crystal	symmetry	method	result
K₄S₃Cl₂	Pmc2₁, #26	r²SCAN	electronic permittivity by r2SCAN 3.04
Zr₂PCl₂	R3̄m, #166	r2SCAN+rVV10	formation energy -1.85 eV per atom
MoPt2-type VPt₂	-	r²SCAN	density 16.95 g/cm³
AcPO₄	I4₁/a, #88	r²SCAN	net magnetic moment 0.00 μB per atom